Simulation summary

ordered Mg₁.₅Zn₀.₅Au in Cmmm, -2% uniaxial strain along [010] | r2SCAN meta-GGA | longest Au–neighbour distance in the first coordination sphere: 3.489 angstrom | average lateral strain: 0.646 %
RbZnAuTe₂ in Cmme, -1.2% biaxial strain in the (010) plane | HSE06 hybrid DFT | longest Au–neighbour distance in the first coordination sphere: 2.590 angstrom | lattice strain Δd/d_0 of the (010) planes: 1.001 %